formula & system & functional & remark & result \\
\hline
O_i in a-In-Ga-Zn-O (In:Ga:Zn = 1:1:2) & peroxo site, q = 0 geometry: d(O–Ga) = 1.96 Å, d(O–Zn) = 2.06 Å, d(O′–Ga) = 1.88 Å, d(O′–Zn) = 1.93 Å & HISS & a learned potential made the glass; not checked against measurements, and a related check on crystals missed; one site in one model & transition level below conduction band (0/-2) 1.82 eV; transition level above valence band (0/-2) 1.52 eV \\
interstitial O in amorphous In-Ga oxide (In:Ga = 2:1) & at a site where it rests at charge 0 as a peroxide ion, with O bonded to Ga at 1.86 Å, In at 2.17 Å, and O bonded to In at 2.22 Å, In at 2.52 Å & DFT (r2SCAN) & a learned potential made the glass; not checked against measurements, and a related check on crystals missed; a single hole may be bound too weakly; one site in one model; includes a lasting rearrangement of the glass; a lower form of another sort isn't counted & transition level below conduction band (0/-1) 0.25 eV; transition level above valence band (0/-1) 1.10 eV \\
F occupying the oxygen site in amorphous 2:3:1 In-Ga-Zn oxide & O site with d(O–Ga) = 1.83 Å and d(O–In) = 2.01, 2.33 Å in the defect-free cell & hybrid DFT (HSE06) & a learned potential made the glass; not checked against measurements; one site in one model; the ion has left its site, so it's more like an interstitial near a neutral vacancy & transition level below conduction band (+1/-1) 0.01 eV \\
N on O's site in amorphous InGaZnO4 of low density (5.53 g/cm³) & at an O site originally bonded to Ga at 1.90 Å, In at 2.25 Å, In at 2.25 Å, In at 2.32 Å & DFT (r2SCAN) & a learned potential made the glass; not checked against measurements, and a related check on crystals missed; a single hole may be bound too weakly; one site in one model & transition level below conduction band (+1/0) 0.74 eV; transition level below conduction band (0/-1) 0.54 eV; transition level above valence band (+1/0) 0.62 eV; transition level above valence band (0/-1) 0.82 eV \\